regular C–C bond in the near-interface region of SiO2-covered 4H-SiC polar surfaces (structural model 4), 1.1 Å into the 4H-SiC from interface 1, the Si face, (0001), of 4H-SiC against SiO2, total charge 0, reaction: C-C + H2O → C-OH + H-C by r²SCAN + harmonic transition-state theory (remark: one path at one site in one model; only H's modes are counted, with one too many at the saddle; no tunnelling; not checked against measurements) => kinetic isotope effect on the forward rate, hydrogen over deuterium (at 125 °C) 1.3, kinetic isotope effect on the forward rate, hydrogen over deuterium (at 400 °C) 1.2, kinetic isotope effect on the reverse rate, hydrogen over deuterium (at 125 °C) 1.0, kinetic isotope effect on the reverse rate, hydrogen over deuterium (at 400 °C) 1.0